DFT results

Compound; Symmetry; Case; Method; Remark; Result
bare molybdenum(110); -; "reaction [C6H5O]* + MoCl5 → Cl* + [C6H5O]MoCl4* at a full inhibitor layer of phenol (bound by phenol → C6H5O* + ½ H2; 2.6 per nm²), 1.54 nm² cell"; optB88-vdW//r²SCAN+rVV10; "not checked against measurements; the adsorbed precursor is ionized, so this holds only at about one per cell"; E_a from the adsorbed state 0.91 eV
Ag; Fm-3m; jump of one solute Ru atom into a neighboring Ag vacancy, 2.9 Å jump with fractional vector 0, 0.5, 0.5; DFT-PBEsol; "not checked against measurements; sensitive to the k-points; not relaxed in its magnetic state"; migration barrier 1.17 eV
Rh2Si; Pnma; Si vacancy; RPBE + transition-state theory with r²SCAN vibrations; the same calculation in r2SCAN missed its lab check on diffusion in compounds; log10 of the defect diffusion coefficient along the a axis in cm²/s at 300 °C -22.1
gaseous AlMe2(CH2Ph); -; name: (benzyl)dimethylaluminium; r²SCAN-D4//ωB97X-D3(BJ); -; IE_ad 7.35 eV
wurtzite Al0.75Sc0.25N with Zr on 6.25% of the cation sites and compensating vacancies on 2.08% of the cation sites; -; (0001) film at -3% biaxial strain, one quasi-random Al32Sc12Zr3N48 cell; r²SCAN+rVV10; not checked against measurements; "a-axis length 3.177 Å; c-axis lattice constant 5.098 Å"
bare ruthenium(0001); -; "reaction RuCp2 → C10H9Ru* + H* (by C-H scission; RuCp2 = bis(cyclopentadienyl)ruthenium) at a full inhibitor layer of pyridine (bound by pyridine → pyridine*; 2.5 per nm²), 1.57 nm² cell"; r²SCAN+rVV10; the inhibitors move aside, over an unknown barrier; "interatomic distance between the reacting carbon and hydrogen atoms at the transition state 1.46 Å; interatomic distance between the reacting hydrogen and ruthenium atoms at the transition state 1.66 Å; interatomic distance between the reacting carbon and ruthenium atoms at the transition state 2.09 Å"
MoSi2; I4/mmm; Ti migration by the vacancy mechanism, on Mo's site, paired with a vacancy of Mo; DFT (r2SCAN); "not checked against measurements; may not be converged with the cell's size; a structure wasn't relaxed in its final electronic state"; binding energy of the solute–vacancy pair (positive values mean binding) 0.05 eV
a single Cu adatom on Ta(110) with Pb in a quarter of its top layer; -; -; DFT-PBEsol; "the same calculation in r2SCAN+rVV10 missed its lab check on metal adatoms; the added element's arrangement is assumed"; adsorption energy referenced to the isolated gas-phase atom (negative if bound) -3.638 eV
bare RuAl(110); -; O atom (bonded to S, and to Al of the surface) of intact adsorbed SO2, coverage 1.00 per nm²; RPBE ΔSCF on r²SCAN+rVV10 geometries; its lab check passed, but had no case like this; Fermi-referenced O 1s XPS binding energy calibrated to a single measured peak 530.20 eV
aqueous cleavage of the Si-O bond of Si(OH)2-O in the ring Si(OH)2O(SiH2O)2 (a cluster model of strained SiO2) by HF with H3O⁺; -; 3 further explicit waters, etchant at 1 mol/L, its parts already together, associative path; ωB97M-V/C-PCM//B3LYP-D4; "this method missed its lab check; in ωB97M-V/SMD it lies below a neighboring minimum, so is no barrier from that side"; Gibbs energy ΔG of the Si–O bond-breaking transition state TS3 at 25 °C referenced to infinitely separated reactants 39.6 kJ/mol
AlH3Cl(ads) → AlH2Cl(ads) + H(ads) on Al-terminated Al3Ti(110); -; -; rev-vdW-DF2; "this method missed its lab check; the saddle is mainly another motion than the bond's breaking"; activation energy (E_a) relative to the adsorbed reactant state 0.16 eV
4H-SiC(0001), with one H on each top Si atom, after adsorbing 12.2 H per nm²; -; 0.98 nm² cell; HSE06//r²SCAN+rVV10; "a rebuilt layer, which a real surface needn't reach; on the hexagonally stacked one of this polytype's two terraces; r2SCAN+rVV10 missed its lab check on level shifts"; "valence band maximum of the slab's upper half relative to vacuum -6.54 eV; vacuum-referenced CBM projected on the upper half of the slab -2.81 eV"
amorphous multicomponent oxide with In, Ga and Zn cations in a mole ratio of 4:1:1; -; "Zn atom (bonded to 4 O; 3.61 Å from the defect) at an O vacancy holding one H (charge -1; as H on metal; the missing O was bonded to 2 In and 2 Ga; nearest metals Ga at 1.8 Å, Ga at 2.2 Å, In at 2.3 Å, In at 2.3 Å and Ga at 3.4 Å)"; LAK on r²SCAN geometries; "such values missed their lab check; a learned potential made the glass; the structure isn't a minimum in HSE06; it may ionize in a larger cell; metals trap two of the electrons, and in HSE06 such forms are almost never as stable as charge +1; the sign means little, as η is near 1"; C_Q(⁶⁷Zn) -20.4 MHz
bare Mo(110) surface against an AlN(0001) surface with mixed NH2/NH3 termination, three NH2 for every NH3 on the top Al atoms; -; initial uptake of MoO2Br2 with no inhibitor, precursor at 10 Pa; transition-state theory on optB88-vdW//r²SCAN+rVV10 (no better than guessing on published processes); "r2SCAN+rVV10 missed its lab check on sticking probabilities; first steps on ideal surfaces, not a film's selectivity; this approach missed its lab check on selectivity; uptake on Mo(110) may be too high"; "log10(R_Mo(110)/R_AlN) for uptake at 250 °C 3.9; log10(R_Mo(110)/R_AlN) for uptake at 400 °C 4.1; log10(R_Mo(110)/R_AlN) for uptake at 550 °C 4.2"
gas-phase dissociation Rh(iPr-amd)(CO)⁺ → Rh(CO)⁺ + iPr-amd; -; iPr-amd: N,N'-diisopropylacetamidinato; ωB97M-V//ωB97X-D3(BJ); not checked against measurements; dissociation energy (T = 0 K) 4.13 eV
hydroxylated α-Al2O3(0001), with 15.3 bridging OH per nm²; -; "surface O atom (bonded to 2 Al, and to Si of the adsorbate; 0.1 Å above the adsorbate-free surface's top heavy atom; one of 2 alike) beside the adsorbed product of the step O-H* + O-SiHCl2* → (O)2SiHCl* + HCl (earlier: SiHCl3 binds at O-H and loses Cl as HCl), coverage 0.73 per nm²"; PBEsol ΔSCF on r²SCAN+rVV10 geometries; "its lab check passed, but had no case like this; the product may have lower forms"; "E_B(O 1s) (adsorbate-free surface E_vac = 0, calibrated to one experimental line) 535.06 eV; ΔBE(O 1s) vs. the substrate peak 0.72 eV"
gas-phase dissociative ionization e⁻ + GaF3(NCMe) → GaF2(NCMe) + F⁺ + 2 e⁻; -; NCMe: acetonitrile; PBE0-D3(BJ)//ωB97X-D3(BJ); not checked against measurements; reaction threshold energy from thermochemistry at 0 K 22.89 eV
attack of two HF molecules in water that cleaves the Si–O bond of SiF3-OSi(OH)3 (a molecular model of SiO2); -; 3 further explicit waters, etchant at 1 mol/L, its parts already together, associative path; ωB97M-V/SMD//B3LYP-D4; this method missed its lab check; "ΔG_RC relative to isolated reactants (T = 25 °C) 20.6 kJ/mol; G_rel of the Si–F bond-forming, H-transfer transition state TS1 (25 °C, zero at separated reactants) 39.1 kJ/mol; Gibbs free energy of the first intermediate (adduct) relative to the separated reactants at 25 °C -0.4 kJ/mol; ΔG‡ of TS2 (Si–F bond making with H transfer, 25 °C) measured from the separated reactants 31.4 kJ/mol; ΔG(IM2) relative to isolated reactants (adduct, T = 25 °C) 1.1 kJ/mol; TS3 free energy referenced to the free reactants (H transfer, 25 °C) 6.5 kJ/mol"
the aqueous cleavage of the B-O bond of B(OH)2-OSi(OH)3 (a cluster model of borosilicate glass) by water; -; 3 further explicit waters, in pure water, associative path; B3LYP-D4/C-PCM; this method missed its lab check; Gibbs free energy increase at 25 °C between the two points that define the ωB97M-V barrier 45.2 kJ/mol
gaseous RuH(chd)I(CO)2; -; chd: 1,3-cyclohexadiene; ωB97X-D3(BJ); a species has a lower, rearranged form; μ 5.53 D
tetragonal ZrO2 (P42/nmc) with cation sites 6.25% occupied by Si and O sites 1.56% vacant, uncompensated; -; stress-free, one quasi-random Zr30Si2O63 cell; DFT (r2SCAN); the same calculation in r2SCAN+rVV10 missed its lab check; energy above the polar orthorhombic phase (Pca2_1) -32.2 meV per formula unit
AlMe3 adsorbed on dried amorphous SiO2, with strained, exposed Si and 1.4 free OH per nm²; -; coverage 0.69 per nm², reacted: split into AlC2H6 (on O) and CH3 (on Si), 1 Al-C bond opened; RPBE-D3//r²SCAN+rVV10; "the same calculation in r2SCAN+rVV10 missed its lab check; one small patch, and a learned potential made the glass; counts from the monomer, though the vapour can be largely dimers; the surface is metastable, as it has a lower form; other products may be lower"; E_ads for reactive adsorption from the gas phase (negative if exothermic) -3.35 eV
bare Re(0001); -; etch step HCl(g) → Cl (on 3 Re) + H (on 3 Re) (HCl breaking its H-Cl bond), 1.05 nm² cell; r²SCAN+rVV10; -; "zero-point energy correction to the pre-reaction adsorption energy 0.03 eV; change in zero-point energy from the separated reactants to the product 0.04 eV"
N vacancy near the interface of Si3N4 deposited on the polar faces of Al0.25Ga0.75N; -; 2.3 Å into the amorphous Si3N4 from interface 2, the N face, (000-1), of Al0.25Ga0.75N against Si3N4, at a site bonded to 3 Si; hybrid DFT (HSE06); "one site in one model; a metastable level; the glass itself may hold the carrier; a nearby site is lower; a lower state of another sort isn't counted; the defect moves or rebonds away from this site; this method missed its lab check"; "(+1/0) charge transition level above the VBM of Al0.25Ga0.75N 3.04 eV; E_CBM(Al0.25Ga0.75N) − ε(+1/0) 0.68 eV; (+1/0) charge transition level above the VBM of amorphous Si3N4 2.46 eV; depth of the (+1/0) defect level below the conduction band edge of amorphous Si3N4 1.98 eV"